{"formula": "orthorhombic NaGe3P3", "sg": "Pmc2_1, No. 26", "case": "neutral missing Ge atom (next to 1 Ge and 3 P), 28-atom cell, chemical potentials of the pure elements", "xc": "DFT-PBE", "remark": "doubtful: the cell, or its vacuum, may be too small for this result", "formation energy [eV]": 1.92}
{"formula": "MgMnSeTe", "sg": "Pm", "case": "Ga substituting for Mn, 1 in 8", "xc": "DFT-HSE06", "remark": "doubtful: the moment doesn't fit the electron count, so bands are partly filled on this k-mesh", "calculated occupied-unoccupied gap [eV]": 0.000, "total spin moment per cell [Bohr magnetons]": 5, "max. atomic spin moment m_s [Bohr magnetons]": 4.459}
{"formula": "Ca2N", "case": "(11-20) film, about 9 Å thick, with Mg for the outermost Ca", "xc": "DFT-PBE", "mean density of states in a window of roughly ±0.2 eV centred on E_F [states/eV per atom]": 0.379}
{"formula": "Ta", "case": "(111) film, about 10 Å thick, with Nb for the outermost Ta", "xc": "DFT-PBEsol", "mean density of states in a window of roughly ±0.2 eV centred on E_F [states/eV per atom]": 1.217}
{"formula": "ZrSnS4", "sg": "P2/m", "case": "sheet, 2 layers", "xc": "PW91", "IP [eV]": 6.59}
{"formula": "tetragonal ordered CuS0.5Te0.5", "sg": "P4mm, No. 99", "case": "two-dimensional (2D) nanosheet, N = 2 layers", "xc": "DFT (LDA)", "mean density of states in a window of roughly ±0.2 eV centred on E_F [states/eV per atom]": 0.631}
{"formula": "cubic Eu2Cl3F", "sg": "Pn-3m, No. 224", "xc": "DFT-PBE", "max. atomic spin moment m_s [Bohr magnetons]": 6.830}
{"formula": "monoclinic indium gallium selenide In5GaSe6", "sg": "Cm, No. 8", "case": "two-dimensional (2D) nanosheet, 1 ML", "xc": "PBE+D3(BJ)", "remark": "doubtful", "IP [eV]": 5.91}
{"formula": "monoclinic Ga2Al2GeO8(001) slab", "sg": "C2/m, No. 12", "case": "7.6 Å thin film", "xc": "r2SCAN+D3(BJ)", "electron affinity [eV]": 4.98}
{"formula": "monoclinic iridium boride Ir2B3", "sg": "C2/m, No. 12", "xc": "DFT-PBE", "minimum distance between any two atoms [Å]": 1.823}
{"formula": "ordered Mg0.5Zn0.5Se", "case": "(11-20)-oriented film, about 10 Å thick, with oxygen in place of the outermost selenium", "xc": "HSE06@PBE", "calculated E_g^dir [eV]": 2.768}
{"formula": "HCdOCl", "sg": "P63mc", "case": "neutral Cd interstitial, 32-atom cell", "xc": "DFT-PBEsol", "largest atomic shift in the host crystal [Å]": 2.243}